Computed values

| Crystal | Case | Theory | net unpaired spin inside the atomic Voronoi polyhedron [electrons] |
|---|---|---|---|
| m-hafnium oxide | fluorine on the oxygen site paired with yttrium on the hafnium site, charge +1, spin 1/2, on the O site with 3 Hf at a mean 2.08 Å, about C1 symmetry, nucleus: Hf with 7 O at 2.06 to 2.18 Å, 2.13 Å from the atom with the most spin | DD-PBE0 on HSE06 geometries | -0.019 |